DFT results

rev-vdW-DF2//r2SCAN+rVV10 run on HfF4(100) + 1 HfF4 unit, reaction Hf(HCOO)* + F* + HCOOH(g) → Hf(HCOO)2* + HF(g) at the added Hf atom (originally bonded to 6 F), 1.52 nm² cell (remark: not checked against measurements) finished: reaction energy for uptake of the ligand = -0.47 eV
r2SCAN+rVV10 run on amorphous GaF3 model, reaction Ga* + PMe3(g) → Ga(PMe3)* at a top Ga atom (originally bonded to 5 F), 1.39 nm² cell (remark: not checked against measurements; a state may be metastable; one site of one small amorphous model) finished: reaction energy for uptake of the ligand = -1.92 eV
ωB97M-V//r2SCAN+rVV10 run on bare (111) facet of bixbyite-structured In2O3, reaction In* + CH3SH(g) → In(SCH3)* + H* (on O) at a top In atom (originally bonded to 5 O), 1.78 nm² cell (remark: not checked against measurements; a state may be metastable) finished: reaction energy for uptake of the ligand = -1.53 eV
HSE06-D3(BJ)//r2SCAN+rVV10 run on α-AlF3(01-12) at the hexacoordinated surface site, reaction Al* + F* + Htfac(g) → Al(tfac)* + HF(g) (tfac = trifluoroacetylacetonate) at a top Al atom (originally bonded to 6 F), 1.92 nm² cell (remark: not checked against measurements) finished: reaction energy for uptake of the ligand = -1.22 eV
r2SCAN+rVV10 run on CdF2 (111), reaction Cd* + F* + HCOOH(g) → Cd(HCOO)* + HF(g) at a top Cd atom (originally bonded to 7 F), 1.50 nm² cell (remark: not checked against measurements; a state may be metastable) finished: reaction energy for uptake of the ligand = -0.27 eV
rev-vdW-DF2//r2SCAN+rVV10 run on amorphous SiO2 with 1.4 free OH per nm², reaction Si(Me2amd)* + H(Me2amd)(g) → Si(Me2amd)2* + H* (on O) (Me2amd = N,N'-dimethylacetamidinate) at a top Si atom (originally bonded to 4 O), 1.45 nm² cell (remark: not checked against measurements; a state may be metastable; another Si also takes a fifth neighbour, which the equation doesn't show; one patch of a glass that a learned potential made; the site is in a strained three-membered ring; the surface is metastable, as it has a lower form) finished: reaction energy for uptake of the ligand = -0.22 eV
HSE06-D3(BJ)//r2SCAN+rVV10 run on β-PbF2(111), reaction Pb* + F* + C2H6(g) → Pb(C2H5)* + HF(g) at a top Pb atom (originally bonded to 7 F), 1.35 nm² cell (remark: not checked against measurements; may include a rearrangement of the surface) finished: reaction energy for uptake of the ligand = 2.58 eV
ωB97M-V//r2SCAN+rVV10 run on β-Ga2O3 (010), clean surface, reaction Ga(OiPr)* + iPrOH(g) → Ga(OiPr)2* + H* (on O) at a top Ga atom (originally bonded to 3 O), 1.37 nm² cell (remark: not checked against measurements; a state may be metastable; the surface is metastable, as it has a lower form) finished: reaction energy for uptake of the ligand = -2.65 eV
RPBE//r2SCAN+rVV10 run on Ni(111) with an adatom, reaction NiCl2(N2H4)* + N2H4(g) → NiCl2(N2H4)2* at the added Ni atom (originally bonded to 3 Ni), 1.30 nm² cell (remark: not checked against measurements; a state may be metastable) finished: reaction energy for uptake of the ligand = -0.17 eV
rev-vdW-DF2//r2SCAN+rVV10 run on surface-fluorinated monoclinic ZrO2(-111) (F coverage: 18.0 atoms/nm²), reaction ZrI3* + F* + HI(g) → ZrI4* + HF(g) at a top Zr atom (originally bonded to 6 F; already out on the surface, 6.4 Å from its lattice site), in a rebuilt form of the surface, 1.33 nm² cell (remark: not checked against measurements; a state may be metastable; includes a rearrangement of the surface; the surface has many rebuilt forms, and lower ones may exist; the surface is metastable, as it has a lower form) finished: reaction energy for uptake of the ligand = 0.50 eV
r2SCAN+rVV10 run on fluorinated α-Al2O3(0001), with 10.2 F per nm², reaction Al(Me2amd)2* + F* + H(Me2amd)(g) → Al(Me2amd)3* + HF(g) (Me2amd = N,N'-dimethylacetamidinate) at a top Al atom (originally bonded to 3 F and 3 O), in a rebuilt form of the surface, 1.37 nm² cell (remark: not checked against measurements; a state may be metastable; the surface has many rebuilt forms, and lower ones may exist) finished: reaction energy for uptake of the ligand = 1.23 eV
ωB97M-V//r2SCAN+rVV10 run on CaF2 (111), reaction CaBr* + F* + SiBr4(g) → CaBr2* + SiFBr3(g) at a top Ca atom (originally bonded to 7 F), 1.52 nm² cell (remark: not checked against measurements; a state may be metastable) finished: reaction energy for uptake of the ligand = -0.69 eV